First-principles data

crystal & system & functional & remark & result \\
\hline
As in place of Si at the interface of NiSi(010) on Si(001) & 1.69×10¹⁴ per cm² & r2SCAN meta-GGA & a nearly equal site gives another shift; an idealized interface; this method failed its lab check & electron Schottky barrier height 0.34 eV; Schottky barrier height to p-type material, φBp 0.44 eV \\
Mo2B on β-Ga2O3(100) & - & r²SCAN with HSE06 band edges & this method failed its lab check & n-SBH 0.34 eV; p-SBH 3.84 eV \\
4H-SiC/Al₀.₈In₀.₂O₁.₅ interface & - & r²SCAN with hybrid band edges & a learned potential made the glass; this method failed a lab check: barrier for electrons & conduction-edge offset (insulator relative to the semiconductor) -0.454 eV \\
Gd5Si3 on 6H-SiC(0001) & - & r²SCAN with HSE06 band edges & this method failed its lab check; 4f levels left out & n-SBH 0.83 eV; p-SBH 2.08 eV \\
TaNi2Ga on AlN(0001) & - & r²SCAN with HSE06 band edges & this method failed its lab check & n-SBH 2.17 eV; p-SBH 3.44 eV \\
MgB2 on ZnO(000-1) & - & r²SCAN with HSE06 band edges & this method failed its lab check & n-SBH -0.22 eV; p-SBH 2.72 eV \\
Ni₂Si (101)/rhombohedral MoS₂ (0001) stack & - & r²SCAN+rVV10 with HSE06 band edges & this method failed a lab check: a barrier's change between two metals on one substrate & n-SBH 0.57 eV; p-SBH 0.84 eV \\
Nb₅Si₃ in contact with Si (111), with segregated Ir & - & r²SCAN with HSE06 band edges & this method failed its lab check & n-SBH 0.51 eV; p-SBH 0.61 eV \\
Ti₃AlC₂ (0001)/Tm₂O₂S (0001) stack & - & r²SCAN+rVV10 with HSE06 band edges & this method failed a lab check: a barrier's change between two metals on one substrate; 4f levels left out & n-SBH 0.43 eV; p-SBH 3.70 eV \\
Bi (0001) contact to ML MoSSe (Se side down) & - & r²SCAN+rVV10 with HSE06 band edges & this method failed a lab check: a barrier's change between two contacts, against spectra & n-SBH 0.327 eV; p-SBH 1.62 eV \\
amorphous Al0.7Zr0.3O1.65 on 4H-SiC & - & r²SCAN with hybrid band edges & a learned potential made the glass; this method failed a lab check: barrier for electrons & conduction-edge offset (insulator relative to the semiconductor) 1.207 eV \\
MoPt₂Si₃ in contact with AlGaSb₂ (001) & - & r²SCAN with HSE06 band edges & this method failed its lab check & n-SBH 0.43 eV; p-SBH 0.42 eV \\
4H-SiC/Ca₀.₅Ti₀.₅O₁.₀₉N₀.₂₇ interface & - & r²SCAN with hybrid band edges & a learned potential made the glass; this method failed a lab check: barrier for electrons & conduction-edge offset (insulator relative to the semiconductor) -0.073 eV \\
Cu (111) contact to ML SnSe & - & r²SCAN+rVV10 with HSE06 band edges & this method failed a lab check: a barrier's change between two contacts, against spectra & n-SBH 0.658 eV; p-SBH 0.887 eV \\
Tl (0001) bonded to MgWO₄ (1̄11) & - & r²SCAN+rVV10 with HSE06 band edges & - & n-SBH 0.46 eV \\
PdCoO₂ (011̄5)/LaOF (101) stack & - & r²SCAN+rVV10 with HSE06 band edges & this method failed a lab check: a barrier's change between two metals on one substrate & n-SBH 4.67 eV; p-SBH 1.72 eV \\
monolayer MoSSe (Se side down) on Os(0001) & - & r²SCAN+rVV10 with HSE06 band edges & this method failed a lab check: a barrier's change between two contacts, against spectra & n-SBH 0.955 eV; p-SBH 0.992 eV \\
interface between NiSi₀.₅Ge₀.₅(101̄) and Si₀.₅Ge₀.₅(111) & - & r2SCAN meta-GGA & an idealized interface; this method failed its lab check & electron Schottky barrier height 0.35 eV; Schottky barrier height to p-type material, φBp 0.25 eV \\
Pbcn Mo2C(010) on Pm-3m Na3OCl(100) & - & r²SCAN+rVV10 with HSE06 band edges & this method failed a lab check: a barrier's change between two metals on one substrate & n-SBH 0.25 eV; p-SBH 3.41 eV \\
WC in contact with InGaP₂ (110) & - & r²SCAN with HSE06 band edges & this method failed a lab check: a barrier's change between two contacts on one III–V crystal; this method failed a lab check: a barrier's change between two nitrides or other such compounds on Si or Ge & n-SBH 0.73 eV; p-SBH 1.00 eV \\
WN (101̄0)/Sr₃P₄ (110) stack & - & r²SCAN+rVV10 with HSE06 band edges & this method failed a lab check: a barrier's change between two metals on one substrate & n-SBH 0.78 eV; p-SBH 0.72 eV \\
In_Si substitutional defect at the C54 TiSi₂(111)/Si(001) interface & areal density 1.12 × 10¹⁴ cm⁻² & HSE06 hybrid DFT & a nearly equal site gives another shift; an idealized interface; the same calculation in r2SCAN failed its lab check & electron Schottky barrier height 0.63 eV; Schottky barrier height to p-type material, φBp 0.52 eV \\
Ni₂Si (001)/Al₄CO₄ (110) stack & - & r²SCAN+rVV10 with HSE06 band edges & this method failed a lab check: a barrier's change between two metals on one substrate & n-SBH 2.35 eV; p-SBH 2.86 eV \\
RhPb in contact with GaN (0001̄) & - & r²SCAN with HSE06 band edges & this method failed its lab check & n-SBH 2.63 eV; p-SBH 0.52 eV \\
ZrH₂ (101)/ZrSe₃ (001) stack & - & r²SCAN+rVV10 with HSE06 band edges & this method failed a lab check: a barrier's change between two metals on one substrate & n-SBH 0.11 eV; p-SBH 0.84 eV \\
Fe₃Al₂Si₄ (001)/rhombohedral MoS₂ (0001) stack & - & r²SCAN+rVV10 with HSE06 band edges & this method failed a lab check: a barrier's change between two metals on one substrate & n-SBH 0.56 eV; p-SBH 0.85 eV \\
Re (0001) bonded to SnO₂ (100) & - & r²SCAN+rVV10 with HSE06 band edges & the interface didn't stay intact & n-SBH -0.66 eV \\
NiSi(001)/Si(001) interface with Se substituted for Si & areal density 1.12 × 10¹⁴ cm⁻² & HSE06 hybrid DFT & a nearly equal site gives another shift; an idealized interface; the same calculation in r2SCAN failed its lab check & electron Schottky barrier height 0.74 eV; Schottky barrier height to p-type material, φBp 0.41 eV \\
Zn_Ga or Zn_In substitutional defect at the TiN(001)/In₀.₅Ga₀.₅As(001) interface & areal density 1.44 × 10¹⁴ cm⁻² & HSE06 hybrid DFT & the Fermi level reaches a band edge; an idealized interface; the same calculation in r2SCAN failed its lab check on Si and Ge & electron Schottky barrier height 0.71 eV; Schottky barrier height to p-type material, φBp -0.08 eV \\
LaRh₂ in contact with GaN (0001̄) & - & r²SCAN with HSE06 band edges & this method failed its lab check & n-SBH 0.57 eV; p-SBH 2.58 eV \\
Mo₂B in contact with 6H-SiC (0001̄) & - & r²SCAN with HSE06 band edges & this method failed its lab check & n-SBH 1.22 eV; p-SBH 1.69 eV \\
Ta3Sn on N-terminated diamond(110) & - & r²SCAN with HSE06 band edges & this method failed its lab check & n-SBH 2.75 eV; p-SBH 2.54 eV \\